At the SCAN level, monoclinic Sb3AlPAs3 (Pm) shows a density of states within about 0.2 eV of the Fermi energy of 0.184 states/eV per atom. According to GGA-PBE, a 2D sheet of niobium disulfide (strained -1.5% along both in-plane axes) has a density of states within about 0.2 eV of the Fermi energy of 0.583 states/eV per atom. According to SCAN, rhombohedral Hf3Nb2N5 (R-3m) (at 3 GPa) has a density of states within about 0.2 eV of the Fermi energy of 0.331 states/eV per atom. According to WC, trigonal EuMg2Sb2 (P-3m1) (remark: doubtful) has a density of states within about 0.2 eV of the Fermi energy of 0.339 states/eV per atom and a spin polarization ratio near the Fermi energy of 89.35 %. According to GGA-PBE, trigonal SnPtSe4 (P-3m1) has a density of states within about 0.2 eV of the Fermi energy of 0.091 states/eV per atom. According to PBE+SOC, rhombohedral NbGe2Sb (R3m) (with the lattice vectors of VGe2Sb) has a density of states within about 0.2 eV of the Fermi energy of 0.471 states/eV per atom and a mean carrier speed at the Fermi energy of 3.667 10⁵ m/s. According to DFT-LDA, tetragonal LaNi2Ge2 (I4/mmm) (at 8 GPa) has a density of states within about 0.2 eV of the Fermi energy of 0.747 states/eV per atom. According to r2SCAN+SOC, rhombohedral HgGeSb2 (R3m) ([0001] axis strained uniaxially by +0.8%) has a density of states within about 0.2 eV of the Fermi energy of 0.275 states/eV per atom. According to GGA-PBE, orthorhombic NbTi3Si4 (Pmmm) has a density of states within about 0.2 eV of the Fermi energy of 0.585 states/eV per atom. At the BLYP level, trigonal WCoGe (P3_112) shows a density of states within about 0.2 eV of the Fermi energy of 0.866 states/eV per atom. At the GGA-PBEsol level, FeCoGa2 (P21) shows a density of states within about 0.2 eV of the Fermi energy of 0.945 states/eV per atom, a spin polarization ratio near the Fermi energy of -31.41 % and a largest local spin magnetic moment μ_spin of 1.909 Bohr magnetons. According to LDA (VWN), trigonal SnPt2Se6 (P-3m1) has a density of states within about 0.2 eV of the Fermi energy of 0.131 states/eV per atom.